Q: What does r²SCAN+D3(BJ) give for a sheet of CdBr2?
A: The ionization potential is 7.60 eV.